Calculated properties

Crystal & Symmetry & System & Theory & Remark & Result \\
\hline
BaZr(BO3)2 & R-3c & (01-12) surface, ending in O over half a plane of Ba and B, from the bulk band edges & DFT-HSE06 & - & electron affinity 1.12 eV \\
alpha-quartz GeO2 & P3121 & interstitial H & DFT-HSE06 & - & metastable transition level above valence band (+1/0) 5.16 eV; metastable transition level below conduction band (+1/0) 0.31 eV \\
SrCa2P2 & P-3m1 & La incorporated on the Sr sublattice (La_Sr) & r2SCAN+rVV10 with HSE06 band edges & - & transition level above valence band (+1/0) 2.19 eV; transition level below conduction band (+1/0) 0.13 eV \\
Ta2MoS6 & Cm & - & r2SCAN+rVV10 & - & nearest neighbours (Mo–S) 2.43 Å; nearest neighbours (Ta–S) 2.45 Å \\
LiNbO3-type MgTiO3 & R3c & interstitial H & r2SCAN with HSE06 band edges & - & transition level above valence band (+1/0) 4.21 eV; transition level below conduction band (+1/0) 0.90 eV \\
double perovskite Ca2NiWO6 & - & - & r2SCAN+U & - & magnetic moment 0.00 μB/atom \\
Cs3In2Br9 & P6_3/mmc & (0001) slab, Cs termination above 3 Br, from the bulk band edges & DFT-HSE06 & - & electron affinity 3.59 eV \\
Cu2ZnSiSe4 & Pmn2_1 & Zn-on-Si antisite (Zn_Si) & r2SCAN with HSE06 band edges & further charges may be stable & unpaired electrons (charge 0) 0.00; unpaired electrons (charge -1) 1; unpaired electrons (charge -2) 0.00 \\
SrLaAgSe2S & Cmcm & N incorporated on the Se sublattice (N_Se), growth conditions most conducive to defect formation & r2SCAN+rVV10 with HSE06 band edges & further charges may be stable & formation energy with Fermi level in mid gap 3.69 eV \\
hexagonal La2O3 & P-3m1 & Y on La's site next to a vacancy of La & DFT-HSE06 & the host may rearrange around Y_La–v_La(0) & net spin moment (charge 0) 1 μB \\
Ba3AgUS6 & R-3c & (11-20) slab, 2 Ba termination above 2 S, from the bulk band edges & r2SCAN+rVV10 & - & electron affinity 2.31 eV \\
2H delafossite CuAlO2 & - & C incorporated on the O sublattice (C_O) & r2SCAN with HSE06 band edges & - & transition level above valence band (0/-1) 1.88 eV; transition level below conduction band (0/-1) 1.62 eV; transition level above valence band (-1/-2) 2.64 eV; transition level below conduction band (-1/-2) 0.86 eV \\